r2SCAN+rVV10 gives the removal of one surface atom as H2O(g) on rearranged, fluorinated (101̄0) surface of wurtzite ZnO with fluorine on it, after adsorbing 4.5 molecules of HF per square nanometer (surface area of 1.34 nm² per cell) (remark: not checked against measurements; a rebuilt layer, which a real surface needn't reach; an upper bound) an energy required for removal at the least strongly held site found, any ligands being taken from the surface of 1.93 eV. rev-vdW-DF2//r2SCAN+rVV10 gives the removal of one surface atom as H2O(g) on clean (111) surface of Cu₂O following HCl adsorption to a coverage of 7.3 molecules/nm² (surface area of 1.24 nm² per cell) (remark: not checked against measurements; a rebuilt layer, which a real surface needn't reach; an upper bound) an energy required for removal at the least strongly held site found, any ligands being taken from the surface of 0.97 eV. RPBE//r2SCAN+rVV10 predicts that the removal of one surface atom as PBr3(g) on initially bare InP(110), after adsorbing 5.4 Br per nm² (1.47 nm² cell) (remark: not checked against measurements; a rebuilt layer, which a real surface needn't reach; an upper bound) has an energy required for removal at the least strongly held site found, any ligands being taken from the surface of 2.61 eV. r2SCAN+rVV10 predicts that the removal of one surface atom as SiO(g) on restructured form of adsorbate-free C54-TiSi₂(001) after adsorbing 11.5 O per nm² (surface area of 1.57 nm² per cell) (remark: not checked against measurements; a rebuilt layer, which a real surface needn't reach; an upper bound; r2SCAN+rVV10's magnetism here may be an artefact) has an energy required for removal at the least strongly held site found, any ligands being taken from the surface of 4.55 eV. HSE06//r2SCAN+rVV10 predicts that the removal of one surface atom as H2O(g) on 6.2 HF nm⁻² adsorbed on fluorinated anatase TiO₂(001) bearing 4.7 terminal F nm⁻² (surface area of 1.28 nm² per cell) (remark: not checked against measurements; a rebuilt layer, which a real surface needn't reach; an upper bound) has an energy required for removal at the least strongly held site found, any ligands being taken from the surface of 0.79 eV. RPBE//r2SCAN+rVV10 predicts that the removal of one surface atom as SrBr2(g) on tetragonal SrTiO₃(001) surface with SrO termination, bare to begin with, plus 2.5 adsorbed HBr per nm² (surface area of 1.21 nm² per cell) (remark: not checked against measurements; an upper bound) has an energy required for removal at the least strongly held site found, any ligands being taken from the surface of 2.69 eV. HSE06//r2SCAN+rVV10 gives the removal of one surface atom as GeH(g) on (100) surface of Si₀.₅Ge₀.₅, reconstructed p(2×2) with buckled dimers and initially bare, after adsorbing 6.5 HF per square nanometre (surface area of 1.23 nm² per cell) (remark: not checked against measurements; a rebuilt layer, which a real surface needn't reach; an upper bound; one random arrangement of the alloy) an energy required for removal at the least strongly held site found, any ligands being taken from the surface of 4.58 eV. rev-vdW-DF2//r2SCAN+rVV10 gives the removal of one surface atom as H2O(g) on OH-terminated amorphous Al₂O₃ (restructured, HCl uptake of 0.9 molecules nm⁻²) (surface area of 1.11 nm² per cell) (remark: not checked against measurements; a rebuilt layer, which a real surface needn't reach; an upper bound; one patch of a glass that a learned potential made) an energy required for removal at the least strongly held site found, any ligands being taken from the surface of 1.12 eV. rev-vdW-DF2//r2SCAN+rVV10 predicts that the removal of one surface atom as Ga(g) on initially bare GaAs(110), after adsorbing 8.9 O per nm² (1.35 nm² cell) (remark: not checked against measurements; a rebuilt layer, which a real surface needn't reach; an upper bound) has an energy required for removal at the least strongly held site found, any ligands being taken from the surface of 4.65 eV. rev-vdW-DF2//r2SCAN+rVV10 predicts that the removal of one surface atom as SiH3(g) on Si(111), with one H on each top Si atom, after adsorbing 3.5 H per nm² (1.15 nm² cell) (remark: not checked against measurements; a rebuilt layer, which a real surface needn't reach; an upper bound) has an energy required for removal at the least strongly held site found, any ligands being taken from the surface of 3.06 eV. RPBE//r2SCAN+rVV10 gives the removal of one surface atom as ZrF(g) on clean ZrN(100) surface after uptake of 7.2 F atoms/nm² (surface area of 0.84 nm² per cell) (remark: not checked against measurements; an upper bound) an energy required for removal at the least strongly held site found, any ligands being taken from the surface of 6.61 eV. rev-vdW-DF2//r2SCAN+rVV10 gives the removal of one surface atom as AgO(g) on clean Ag(111) surface after uptake of 1.2 O atoms/nm² (surface area of 0.86 nm² per cell) (remark: not checked against measurements; an upper bound) an energy required for removal at the least strongly held site found, any ligands being taken from the surface of 4.60 eV.